DFT results

r2SCAN+rVV10 run on Pt2SSe5Zr (Cm) finished: formation energy from the elements = -0.78 eV per atom
TM run on CsMgInBr2Cl4 (C2) finished: formation energy from the elements = -1.66 eV per atom
mBEEF run on ordered InP0.8Sb0.2 (R3m) (remark: doubtful: it includes the strain energy of another functional's geometry) finished: formation energy from the elements = -0.25 eV per atom
HSE06 hybrid DFT run on Al4InP3Sb2 (Cm) finished: formation energy from the elements = -0.45 eV per atom
r2SCAN+D3(BJ) run on Ca2AlN4 (I4/mmm) finished: formation energy from the elements = -0.16 eV per atom
PET-OMat-S (machine-learned potential) run on Co2SnGe2 (P-3m1) finished: formation energy from the elements = -0.05 eV per atom
MS2 run on TlLaTe2 (R3m) (remark: doubtful: it includes the strain energy of another functional's geometry) finished: formation energy from the elements = -1.11 eV per atom
DFT (PBEsol) run on Nb2Zn (I4/mcm) finished: formation energy from the elements = 0.02 eV per atom
r2SCAN meta-GGA run on Hg3ZnS2Te2 (Amm2) finished: formation energy from the elements = -0.29 eV per atom
DFT-LDA run on C3Si2Ti (P63mc) (remark: doubtful: it includes the strain energy of another functional's geometry) finished: formation energy from the elements = -0.11 eV per atom
HSE06 hybrid DFT run on AgIn2Pt (P4/mmm) (remark: doubtful: it includes the strain energy of another functional's geometry) finished: formation energy from the elements = -0.28 eV per atom
HSE06 hybrid DFT run on RbK3Na2As2 (P3m1) finished: formation energy from the elements = -0.41 eV per atom
DFT-LDA run on Cu2Ga3La (P6/mmm) finished: formation energy from the elements = -0.46 eV per atom
DFT (PBEsol) run on AuCa2Pd (Fm-3m) finished: formation energy from the elements = -0.69 eV per atom
PET-OMat-S (machine-learned potential) run on V2Ru3 (I4/mmm) finished: formation energy from the elements = -0.16 eV per atom
DFT (PBEsol) run on GaHRbSb (P3m1) finished: formation energy from the elements = -0.33 eV per atom
r2SCAN+SOC run on PbSiSn (Imm2) finished: formation energy from the elements = 0.27 eV per atom
RPA@r2SCAN run on Co2Si3W (P-4m2) finished: formation energy from the elements = -0.23 eV per atom
DFT (PBEsol) run on As3BiGaIn3 (R3m) finished: formation energy from the elements = -0.13 eV per atom
SevenNet-l3i5 (machine-learned potential) run on Mg2S3TeZn2 (R3m) finished: formation energy from the elements = -0.91 eV per atom
HSE06 hybrid DFT run on SrZnSi (P63/mmc) finished: formation energy from the elements = -0.45 eV per atom
r2SCAN meta-GGA run on AsIn6P4Sb (P3m1) finished: formation energy from the elements = -0.32 eV per atom
PET-OMAD-S (machine-learned potential) run on AgCaPdSi2 (I-4m2) finished: formation energy from the elements = -0.58 eV per atom
HSE06+D3(BJ) run on Ga2GeO6Zn (P-3m1) (remark: doubtful: it includes the strain energy of another functional's geometry) finished: formation energy from the elements = -1.68 eV per atom